BiTe (P-3m1), In substituting for Bi (site 1 of 3), 1 in 18 by revPBE+D3(BJ) (remark: doubtful: it includes the strain energy of another functional's geometry) => energy of substitution 0.01 eV
SnSi2CGe2 (P3m1), P substituting for Ge (3-fold site), under -2% of biaxial strain in the (0001) plane (on the ordered crystal's own axes), 1 in 8 by r2SCAN => energy of substitution 0.12 eV
B1 PbS, substitutional arsenic impurity at the sulfur site (As_S), 1 out of 16 by PBEsol => energy of substitution 1.64 eV
Hf8C5 (No. 166), substitutional titanium impurity at the hafnium site (Ti_Hf) (3-fold site), 1 out of 16 by PET-OMAD-S (machine-learned potential) => energy of substitution 0.11 eV
In5Al3P4As4 (No. 1), substitutional tin impurity at the indium site (Sn_In) (site 2 of 5), 1 out of 10 by PBE (remark: doubtful: it includes the strain energy of another functional's geometry) => energy of substitution 0.94 eV
NaMo3Se3 (No. 176), substitutional calcium impurity at the sodium site (Ca_Na), 1 out of 4 by PBEsol => energy of substitution -0.77 eV
Ba2SrTi3O9 (No. 8), substitutional zirconium impurity at the titanium site (Zr_Ti) (site 3 of 3), 1 out of 6 by PBE => energy of substitution -0.74 eV
Li5NCl2 (No. 166), substitutional silicon impurity at the nitrogen site (Si_N), 1 out of 4 by MACE-MPA-0 (machine-learned potential) => energy of substitution 3.15 eV
ThAu (No. 63), substitutional hafnium impurity at the thorium site (Hf_Th), 1 out of 12 by PBEsol => energy of substitution 0.58 eV
BiSb3Te6, substitutional arsenic impurity at the tellurium site (As_Te) (site 1 of 6) in a sheet, 1 out of 12 by PET-OMat-S (machine-learned potential) => energy of substitution 0.83 eV
ZnN2O6 (No. 205), substitutional indium impurity at the zinc site (In_Zn), 1 out of 4 by PBE (remark: doubtful: it includes the strain energy of another functional's geometry) => energy of substitution 1.67 eV
Ga2Al3Sb5 (No. 5), substitutional cadmium impurity at the gallium site (Cd_Ga), 1 out of 6 by r2SCAN (remark: doubtful) => energy of substitution 0.73 eV